Q: What does r2SCAN give for CrP in P63/mmc (on the lattice of CrAs) (remark: doubtful)?
A: The mean Fermi speed is 4.426 10⁵ m/s.

Q: What does r2SCAN give for IrAg3 in Pmm2 (remark: doubtful)?
A: The mean Fermi speed is 5.455 10⁵ m/s.

Task: estimate the HSEsol result for Al3InP4 in P-43m (on the lattice of InGa3P4).
Answer: calculated min. direct gap 2.314 eV

Task: estimate the PBEsol result for In2Al2BAs5 in Cm (-3% biaxial strain in the (001) plane).
Answer: maximum first-shell bond length around arsenic 2.618 Å and strain along the (001) plane normal 2.656 %